When stishovite (SiO2) (P4_2/mnm, No. 136) (under an applied pressure of 8 GPa) is calculated with rigid-ion Morse (force field) (remark: doubtful: it includes the strain energy of another functional's geometry), the enthalpy difference with respect to the Ibam structure is -594.8 meV atom⁻¹.